{"compound": "Al-doped Ge (Fd-3m, 6.8×10²⁰ cm⁻³, 1.56 at.% substitutional Al)", "system": "periodic dopants in charge state q = 0, undoped lattice parameters from r2SCAN, w/o SOC, CB edge taken as E_c(L)", "method": "HSE06 on r²SCAN geometries", "remark": "not checked against measurements", "conduction band energy at the Γ point with respect to the CBM in the pristine host [eV]": -0.042, "doping-induced shift of the Γ valley relative to the conduction band edge [eV]": 0.032, "Δ-valley energy at 0.81 Γ–X relative to the CBM (undoped) [eV]": 0.322, "energy shift upon doping of the conduction valley at 0.81 of the Γ–X distance, measured from the band edge [eV]": -0.021}
{"compound": "excess carbon atom in a-Ti42Si8N50", "system": "one simulated sample, most stable site, local environment of Si at 1.89, 1.91, 1.93 and 1.94 Å, neglecting zero-point motion", "method": "RPBE on rescaled r²SCAN geometries", "remark": "not checked against measurements; a site's energy may be too low, if the glass itself settled; a learned potential made the glass", "solution energy at the most stable site (per atom, from diamond) [eV]": 0.08}
{"compound": "initially bare NiAl(110), after adsorbing 8.7 O per nm²", "system": "0.92 nm² cell", "method": "r²SCAN+rVV10", "remark": "a rebuilt layer, which a real surface needn't reach; r2SCAN+rVV10's magnetism here may be an artefact", "mean Bader charge per added oxygen atom bonded to 3 Al [e]": -1.76, "average O-Al distance for added O with 3 bonded Al neighbors [Å]": 1.817}
{"compound": "the reaction C2H2* → CHC* + H* on Rh(111) precovered with 4.0 CH3C per nm²", "system": "1.01 nm² cell", "method": "optB88-vdW//rev-vdW-DF2", "remark": "the same calculation in rev-vdW-DF2 missed its lab check on clean surfaces' barriers", "activation barrier relative to the adsorbed reactant [eV]": 1.09, "activation energy of the reverse reaction from the separately adsorbed products [eV]": 0.72, "difference in gas-referenced transition-state energy between the covered and clean surfaces (covered − clean) [eV]": 0.13}
{"compound": "wurtzite Al0.75Sc0.25N with Ga on 33.3% of the cation sites", "system": "stress-free, one quasi-random Al20Ga16Sc12N48 cell", "method": "DFT-LDA", "remark": "the same calculation in r2SCAN+rVV10 missed its lab check", "ε_∞ perpendicular to c": 5.53, "extraordinary component of the high-frequency dielectric tensor, E ∥ c": 5.74}
{"compound": "gas-phase ion-pair formation e⁻ + In(tBu)2 → In(tBu)⁻ + tBu⁺ + e⁻", "method": "PBE0-D3(BJ)//ωB97X-D3(BJ)", "remark": "not checked against measurements", "thermochemical threshold E_th(0 K) [eV]": 7.01}
{"compound": "N in place of O at the 180° domain wall on (010) in polar orthorhombic (Pca21) Hf0.5Zr0.5O2", "system": "with the tetragonal pattern kept and the polar layers in register, cations ordered in planes that alternate along c, at +1% biaxial strain across the polar axis, charge -1, defect at (0.25, 0.75, 0.25) of the non-polar parent's cell, 3-fold O site, one defect per 53 Å² of wall, wall moving with oxygen staying in its cation tetrahedron", "method": "r²SCAN on r²SCAN+rVV10 geometries", "remark": "not checked against measurements", "total barrier to moving the same area of domain wall with no defect present [eV]": 0.203}
{"compound": "gas-phase dissociative electron attachment e⁻ + Ti(MeCp)I3 → TiI3⁻ + MeCp", "method": "PBE0-D3(BJ)//ωB97X-D3(BJ)", "remark": "not checked against measurements", "thermochemical threshold E_th(0 K) [eV]": 0.74}
{"compound": "GaAs", "system": "Co_Ga, defect density 1e20 cm-3, -1 charge state, 3 unpaired spins, electron-phonon scattering not included", "method": "PBEsol (partly with r²SCAN force constants) + T-matrix and Boltzmann transport", "remark": "the same calculation in r2SCAN missed its lab check on dopants that give free carriers; the defect's scattering is probably a little low; leaves out scattering by the defect's spin or reorientation; the change in the bonds probably reaches beyond the atoms calculated", "κ_L reduction at 300 K [%]": 11, "added lattice thermal resistivity Δ(1/κ_L) at 300 K [m K/kW]": 3.5}
{"compound": "decomposition of surface-bound CH2CHC to surface-bound CHCHC and hydrogen adatom on Ir(111)", "method": "rev-vdW-DF2", "remark": "not checked against measurements", "ΔE_rxn (species adsorbed separately) [eV]": 0.11}
{"compound": "gas-phase reaction MoH2(EtCp)2 → MoH(EtCp)2 + H", "method": "r²SCAN-D4//PBE0-D3(BJ)", "remark": "not checked against measurements", "ΔH_298K of reaction [kJ mol⁻¹]": 275.5}
{"compound": "gas-phase dissociative electron attachment e⁻ + IrMeCl2 → IrCl2⁻ + CH3", "method": "ωB97M-V//ωB97X-D3(BJ)", "remark": "not checked against measurements", "thermochemical threshold E_th(0 K) [eV]": -0.80}
{"compound": "polar orthorhombic ZrO2", "system": "Er_Zr", "method": "HSE", "remark": "the host's gap may be too narrow; not checked against measurements; 4f levels left out", "(+1/-1) defect level above the top of the valence band [eV]": 0.86, "(+1/-1) defect level below the bottom of the conduction band [eV]": 4.67}
{"compound": "the reaction Ti(CH3)Cl2* + AlH3Cl* → TiH(CH3)Cl2* + AlH2Cl* on Al-terminated γ-TiAl(110)", "method": "harmonic transition-state theory on r²SCAN+rVV10//rev-vdW-DF2", "remark": "the same calculation in rev-vdW-DF2 missed its lab check on barriers; the energy of spin polarization is rev-vdW-DF2's; a bond is so stretched that an adsorbate may be little more than its pieces; no saddle, as the path falls straight to the products; the slab's lower magnetic state isn't used", "log10 of the forward rate constant in s⁻¹ at 200 °C, per site at unit coverages": 13.0, "log10 of the forward rate constant in s⁻¹ at 300 °C, per site at unit coverages": 13.1, "log10 of the forward rate constant in s⁻¹ at 400 °C, per site at unit coverages": 13.1}
{"compound": "N2H4 adsorbed on Mo(110) precovered with 1.1 PhEt per nm²", "system": "1.75 nm² cell, PhEt: ethylbenzene", "method": "rev-vdW-DF2", "nearest surface Mo distance from adsorbate N [Å]": 2.28, "r(N–H) within the adsorbate [Å]": 1.03, "intra-adsorbate N–N bond length [Å]": 1.47}
{"compound": "OH adsorbed on Al/Ir-terminated IrAl(110)", "system": "surface cell area 1.02 nm²", "method": "RPBE//rev-vdW-DF2", "remark": "not checked against measurements; the surface itself rearranges; lies above a mixture of thinner and denser layers in rev-vdW-DF2", "average formation energy per adsorbate with respect to H2O and H2 gases, 9.8 adsorbates/nm² [eV]": -0.16}
{"compound": "gas-phase dissociation BEtCl⁺ → BCl⁺ + C2H5", "method": "ωB97M-V//ωB97X-D3(BJ)", "remark": "not checked against measurements", "E_diss at 0 K [eV]": 6.04}
{"compound": "amorphous InGaZnO4", "system": "Zn atom (neighbours O at 1.95, 1.99, 2.04 and 2.09 Å; nearest metal Ga at 2.78 Å; 2.13 Å from the defect) at an O vacancy (charge +2; the missing O was bonded to 1 Ga and 3 Zn; nearest metals Zn at 2.1 Å, Zn at 2.6 Å, Zn at 2.7 Å, Ga at 2.9 Å and In at 3.5 Å)", "method": "r²SCAN", "remark": "such values missed their lab check; a learned potential made the glass", "nuclear quadrupole coupling constant C_Q of ⁶⁷Zn [MHz]": 21.9, "quadrupolar asymmetry": 0.32}
{"compound": "methylated silica glass (SiCOH) with three Si atoms for every two methyl groups (simulation cell Si27C18O45H54)", "system": "reaction Si-O + H2O → Si-OH + H-O of one molecule with one Si-O bond, single typical site: bond length 1.61 Å, Si under attack with 4 O neighbors, departing O with 2 Si neighbors and a bond angle of 145°", "method": "r²SCAN+rVV10", "remark": "the glass is a bond-switching model", "ZPE correction to the energy of the reactant complex (relative to the isolated molecule and pristine glass) [eV]": 0.08, "ZPE(TS) − ZPE(free gas) − ZPE(empty glass) [eV]": 0.02, "ZPE(products) − ZPE(free reactant molecule) − ZPE(empty glass) [eV]": 0.10}
{"compound": "W-substitutional Mg in freestanding ML 2H-WS2", "method": "dielectric-dependent range-separated hybrid r²SCAN", "remark": "such values missed their lab check", "(-1/-2) defect level above the top of the valence band [eV]": 2.56, "(-1/-2) defect level below the bottom of the conduction band [eV]": 0.37, "absolute (-1/-2) transition level (vacuum level = 0) [eV]": -3.87}
{"compound": "2H-MoS2", "space_group": "P63/mmc", "system": "Ta on Mo's site, 2H polytype, at the measured lattice, charge -1, atom: Mo with 6 S at 2.40 to 2.41 Å, 3.2 Å from the defect", "method": "PBEsol ΔSCF on r²SCAN geometries", "remark": "such values missed their lab check, which had only other elements", "Mo 3d core-electron binding energy shift (ΔCEBE) relative to the pristine lattice [eV]": -0.48}
{"compound": "amorphous Si3N4 with 4.3×10¹⁴ cm⁻² NH2 and 4.3×10¹⁴ cm⁻² NH", "system": "reaction N-H* + Mo(NtBu)2(NMe2)2 → N-Mo(NtBu)2(NMe2)* + HNMe2 (Mo(NtBu)2(NMe2)2 = bis(tert-butylimido)bis(dimethylamido)molybdenum) at a full inhibitor layer of acetylacetone (enol) (bound by Hacac + NH2* → C5H7O2* + NH3; 3.4 per nm²), less one molecule per cell,, 1.16 nm² supercell", "method": "rev-vdW-DF2//r²SCAN+rVV10", "remark": "not checked against measurements; from a constrained structure, not a true saddle; its edge-sharing tetrahedra may be unusually reactive; one patch of a glass that a learned potential made; the slab has a lower form", "TS energy relative to separated reactants [eV]": 2.65, "E_TS(inhibited) − E_TS(uninhibited), each at its best site [eV]": 2.87}
{"compound": "Zn(Me-amd)(C2H5) adsorbed on Ni(111)", "system": "Me-amd: N,N'-dimethylacetamidinate", "method": "rev-vdW-DF2", "remark": "this method missed its lab check; some starts fell apart, so it may be short-lived", "E_ad (negative = bound) [eV]": -2.53, "E_form using solid Zn and CH4, NH3 and H2 gases as references [eV]": 4.12}
{"compound": "α-quartz SiO2", "system": "As_Si, charge +1, atom: O with 1 As at 1.68 Å and 1 Si at 1.68 Å, 1.7 Å from the defect", "method": "r²SCAN", "ground-state Bader charge of O [e]": -1.32, "Δq_Bader(O) relative to the pristine bulk [e]": 0.30}